Simulation summary

We ran r²SCAN on the (130) surface of CrB-type VB (Cmcm) and found that its work function φ is 4.7 eV. When the (001) surface plane of tetragonal Si2W (I4/mmm) is calculated with r2SCAN+rVV10, the work function φ is 4.7 eV. Experiment gives Si2W (I4/mmm) a work function of 4.62 eV. When the (10-11) surface of ScBe2 (P6/mmm) is calculated with r2SCAN+rVV10, the work function φ is 3.5 eV. When the (110) surface plane of tetragonal Co2SiZn (P4/mmm) (spin-paired calculation) is calculated with PBEsol, the work function φ is 4.9 eV. We ran r²SCAN on the (111) surface plane of monoclinic C2Sm2Te (C2/m) and found that its work function φ is 3.0 eV. We ran r2SCAN+rVV10 on the (10-12) surface of Th5Tc3 (P63/mcm) and found that its work function φ is 3.1 eV. We ran r2SCAN+rVV10 on the (210) surface plane of orthorhombic AsNbNi (Pnma) (spin-paired calculation) and found that its work function φ is 4.5 eV. When the (130) surface plane of orthorhombic Fe4ScSi2 (Pnnm) is calculated with r²SCAN, the work function φ is 4.3 eV. We ran r²SCAN on the (101) surface plane of orthorhombic ErFeIr (Imma) and found that its work function φ is 3.0 eV. When the (103) surface plane of orthorhombic N3Sc2Zr (Immm) is calculated with r²SCAN, the work function φ is 2.1 eV. When the (10-11) surface plane of hexagonal Ni3SiZr2 (P63/mmc) (spin-paired calculation) is calculated with r²SCAN, the work function φ is 3.6 eV. When the (110) surface plane of tetragonal Pd2SrY (P4/mmm) is calculated with r2SCAN+rVV10, the work function φ is 2.9 eV. We ran r²SCAN on the (103) surface plane of tetragonal Ge2Mn2Tb (I4/mmm) and found that its work function φ is 3.9 eV. We ran r²SCAN on the (001) surface of MoAl (P4/nmm) and found that its work function φ is 3.7 eV. We ran r²SCAN on the (11-3) surface plane of monoclinic LaPd3Sb2 (C2/m) and found that its work function φ is 4.3 eV. When the (10-1) surface plane of triclinic Al4W11 (P-1) is calculated with r²SCAN, the work function φ is 4.0 eV. When the (0001) surface plane of rhombohedral Ca2Rh3Si (R-3m) is calculated with r²SCAN, the work function φ is 2.6 eV. We ran r2SCAN+rVV10 on the (131) surface plane of orthorhombic MoTcTi (Cmcm) and found that its work function φ is 4.6 eV. When the (101) surface plane of AuCd-type IrMo is calculated with r²SCAN, the work function φ is 4.4 eV. We ran r²SCAN on the (11-20) surface plane of hexagonal AuZn3 (P63/mmc) and found that its work function φ is 4.4 eV. We ran r²SCAN on the (110) surface plane of orthorhombic Y2Zn3 (Immm) and found that its work function φ is 4.1 eV. We ran r²SCAN on the (10-1) surface plane of monoclinic FeNiSb4 (P2/m) and found that its work function φ is 4.7 eV. When the (10-10) surface plane of hexagonal Al3AuTa2 (P63/mmc) is calculated with r²SCAN, the work function φ is 4.6 eV. We ran r²SCAN on the (201) surface plane of tetragonal AgPd2Pr2 (P4/mbm) and found that its work function φ is 3.1 eV.